r²SCAN+rVV10 gives Ti substituting for Sc (4-fold site) in Sc2I3 (C2/m) (25% Ti) a cell spin magnetic moment of 1 μ_B and a maximum atom-resolved spin moment of 0.889 μ_B. HSE06 gives the (100) face of Sc2MnGe2 (P4/mbm) (t_film = 9.8 Å) (remark: not the ground state; doubtful: it includes the strain energy of another functional's geometry) a surface formation energy of 1.56 J m-2. optB88-vdW gives Ti3GaO6 (R3) (remark: doubtful: it includes the strain energy of another functional's geometry) a ΔEf of -2.90 eV per atom. SOGGA gives Ti substituting for Mo in wolframite-type NiMoO4 (P2/c) (1 in 8) (remark: not the ground state) a cell spin magnetic moment of 14.03 μ_B and a maximum atom-resolved spin moment of 1.445 μ_B. PBEsol+D3 gives Mg2STe (I-42d) a single-crystal elastic constant C44 of 19.88 GPa, a VRH Poisson's ratio of 0.375, a polycrystalline longitudinal sound velocity of 4.485 km/s, a shear sound speed (polycrystalline) of 2.005 km/s and a Debye temperature (elastic) of 223.6 K. PBEsol predicts that Li substituting for Cu (Li(Cu)) in Pt2CuAl (Pmmm) (1 of 8 replaced) has a density of states N(E) averaged over approximately EF ± 0.4 eV of 0.249 states/eV per atom. LDA+U predicts that neutral Cu in an interstitial position (Cu(i)) in RuGaF6 (R-3) (32-atom supercell) has a cell spin magnetic moment of 3 μ_B and a maximum atom-resolved spin moment of 0.625 μ_B. PBEsol+SOC gives the (100) surface of Co2Pt2Ni3 (C2/m) (4.0 Å film) a density of states N(E) averaged over approximately EF ± 0.2 eV of 1.436 states/eV per atom, a maximum atom-resolved spin moment of 1.931 μ_B and a magnitude of the largest atomic orbital magnetic moment of 0.138 μ_B. HSE06+D3(BJ) gives As substituting for Te (site 1 of 3) in Ga8Te3Se4S (P1) (1 in 6) (remark: doubtful) a cell spin magnetic moment of 0.500 μ_B and a maximum atom-resolved spin moment of 0.101 μ_B. PBEsol gives Y3PdAg2 (P-3m1) a calculated electronic band gap of 0.00 eV. r²SCAN predicts that Rh4Pd (Immm) has a density of states N(E) averaged over approximately EF ± 0.4 eV of 1.442 states/eV per atom. r²SCAN predicts that Br substituting for O (Br(O)) in rutile VO2 (1 of 16 replaced) (remark: doubtful: the cells may differ in a second way, such as a distortion that only some of them made, so their differences needn't come from the stated change) has a density of states N(E) averaged over approximately EF ± 0.4 eV of 0.213 states/eV per atom. r²SCAN gives Pb substituting for In (Pb(In)) (next to 1 P and 3 Sb) in InGaPSb (Cm) (1 of 9 replaced) a length of lattice vector a of 14.13 Å, a unit-cell edge length b of 4.274 Å, a lattice parameter c of 12.10 Å, an average nearest-neighbor distance at the 4-coordinate dopant site of 2.821 Å and a per-atom volume change ΔV/V0 of 1.184 %. HSE03 gives a neutral Sb-on-Zn antisite defect (Sb(Zn)) in Ca3Au2Zn2Sb4 (P-3m1) (44-atom supercell) a density of states N(E) averaged over approximately EF ± 0.4 eV of 0.127 states/eV per atom. r²SCAN+D3(BJ) gives Br substituting for Se (Br(Se)) (site 3 of 3) in In4Se3S (P3m1) (16.7% Br substitution) an average nearest-neighbor distance at the 3-coordinate dopant site of 2.925 Å and a per-atom volume change ΔV/V0 of -0.071 %. evGW0@r²SCAN gives Rb substituting for Cs (Rb(Cs)) in Cs2PdCl4 (P4/mmm) (25% Rb substitution) a calculated largest eigenvalue gap in the neighborhood of the Fermi level of 5.121 eV and a calculated electronic gap between occupied and empty levels of 5.121 eV.